Co4CaAs2, (100) thin film, ~14 Å thick, indexed on the ordered crystal's axes, outermost As replaced by Sb by DFT-PBEsol → density of states within about 0.2 eV of the Fermi level 1.059 states/eV per atom, spin polarisation near the Fermi level -12.82 %, largest spin moment on one atom 1.411 μB
rhombohedral Cu2NiCo (#160), (11-20) surface, slab thickness = 6.2 Å by DFT-PBEsol → mean distance to the nearest neighbour 2.383 Å, distance between the film's outermost nuclei 4.926 Å, shortest distance between two atoms 2.290 Å